Simulation summary

[DFT-LDA] NaO8P3 (space group C2/m, #12): reciprocal of the direction-averaged inverse hole effective mass = 1.601 mₑ
[DD-RSH-CAM] C20H10N2 (space group P-1): calculated lowest direct bandgap = 2.231 eV
[TASK] Pb5CdSeTe5 (space group P3m1): reciprocal of the direction-averaged inverse hole effective mass = 0.216 mₑ
[r2SCAN meta-GGA] ordered Zr6Al0.5Ga0.5O (space group R-3, #148): DOS within ~0.4 eV of E_F = 0.813 states/eV per atom
[r2SCAN meta-GGA] copper cadmium tin sulphide (Cu2CdSnS4) (space group C2, #5): total energy with respect to the I-42m-ordered phase = 4.394 meV per atom
[r2SCAN meta-GGA] BiOSbZn (space group P4/nmm, #129), same cell size and shape as YZnSbO: DOS within ~0.2 eV of E_F = 0.132 states/eV per atom
[rev-vdW-DF2] tungsten sulfide tetrabromide (WSBr4) (space group P-1, #2) (remark: doubtful): reciprocal of the direction-averaged inverse hole effective mass = 1.541 mₑ
[r2SCAN meta-GGA] AlPd8 (space group I4/mmm, #139), 3 GPa: volume = 14.5 Å³ per atom
[BLYP] AuIr3Y4 (space group P4/mmm, #123), +1% uniaxial strain parallel to [100] (remark: doubtful): DOS within ~0.2 eV of E_F = 0.481 states/eV per atom
[rev-vdW-DF2] ordered ZrW0.5Mo0.5S4 (space group Pmm2, #25): calculated VBM–CBM gap = 0.00 eV
[r2SCAN meta-GGA] NO2YZr (space group I2_12_12_1, #24): volume = 13.3 Å³ per atom
[r²SCAN+rVV10] C14H14PtO16 (space group P-1, #2): E_f = -0.74 eV/atom
[HSE06 hybrid DFT] RbKH2S2O6 (space group P1), +1.5% uniaxial strain along [001]: calculated lowest direct bandgap = 6.510 eV, ΔE vs. the undeformed cell = 0.051 meV per atom, uniaxial stress (+ tensile, − compressive) = 0.282 GPa
[RPA@r²SCAN] AgAu (space group R-3m, #166): E_f = -0.04 eV/atom [measured: Ag0.5Au0.5 (alloy, Fm-3m): formation enthalpy -0.95 kcal/mol, or -0.0412 eV/atom (solid solution)]
[DFT-LDA] F2O2Pd (space group P-1, #2), +1.6% equibiaxial strain in (100): reciprocal of the direction-averaged inverse hole effective mass = 2.993 mₑ
[DFT (PBEsol)] D019 Co3Mo: magnetization M = 0.19 Bohr magnetons per atom